Computed values

PdFe8Pt3 (P2/m) | PET-OMat-S (machine-learned potential) | G_Hill 47.79 GPa | E_VRH 128.7 GPa | isotropic Poisson ratio (VRH) 0.346 | longitudinal wave velocity of the polycrystalline aggregate 4.147 km s⁻¹ | transverse wave speed cT in a polycrystalline solid 2.011 km s⁻¹ | Debye temperature derived from elastic moduli 283.8 K
TiTaNiAl5 (P2) | EAM (force field) (remark: doubtful: it relaxed to a cell whose proportions differ from the given one's by over 8%) | G_Hill 27.32 GPa | E_VRH 74.77 GPa | isotropic Poisson ratio (VRH) 0.368 | longitudinal wave velocity of the polycrystalline aggregate 4.912 km s⁻¹ | transverse wave speed cT in a polycrystalline solid 2.242 km s⁻¹ | Debye temperature derived from elastic moduli 297.7 K
ordered Sr₀.₈Ba₀.₂O (No. 87) | DFT (PBEsol) | G_Hill 53.43 GPa | E_VRH 133.6 GPa | elastic stiffness coefficient c11 166.6 GPa | elastic stiffness coefficient c12 53.36 GPa | elastic stiffness coefficient c13 48.48 GPa
Al1 As1 In6 P2 Sb4 (No. 8) | PET-MAD-S 1.6 (machine-learned potential) | G_Hill 24.69 GPa | E_VRH 63.76 GPa | isotropic Poisson ratio (VRH) 0.291 | Vickers hardness predicted by an empirical model 3.728 GPa | longitudinal wave velocity of the polycrystalline aggregate 3.984 km s⁻¹ | transverse wave speed cT in a polycrystalline solid 2.163 km s⁻¹